optB88-vdW//rev-vdW-DF2 gives MoOF$_2$(ads) → MoOF(ads) + F(ads) on the Mo(321) surface (remark: the same calculation in rev-vdW-DF2 missed its lab check; no saddle was found on the path) a top of the proposed energy profile, referenced to the adsorbed reactant of 0.17 eV.
RPBE//rev-vdW-DF2 predicts that the reaction Rh(PF3)* → Rh* + PF3* on Rh(111) precovered with 3.0 PF3 per nm² (1.01 nm² surface supercell) (remark: the layer rearranges into a higher form than its reference, and a lower one may exist; no saddle, and the path may rise further) has a top of the proposed energy profile, referenced to the adsorbed reactant of 0.80 eV and a maximum energy along the proposed path relative to the separately adsorbed products of 0.79 eV.
RPBE//rev-vdW-DF2 predicts that the reaction SiClN(C(CH3)(NCH3))(CH3)* → Me-amd* + SiCl* on Ni/Si-terminated NiSi(111) (Me-amd: N,N'-dimethylacetamidinate) (remark: no saddle, as the path falls straight to the products; the top lies below the separated reactants or products) has a top of the proposed energy profile, referenced to the adsorbed reactant of -0.20 eV.
r2SCAN+rVV10//rev-vdW-DF2 gives the reaction Al(CH3)2I* → Al(CH3)I* + CH3* on Al-terminated Al3Ta(110) (remark: the same calculation in rev-vdW-DF2 missed its lab check; no saddle was found on the path; the top lies below the separated reactants or products) a top of the proposed energy profile, referenced to the adsorbed reactant of 0.09 eV and an apparent barrier along the proposed path, referenced to the gas-phase reactant of -1.70 eV.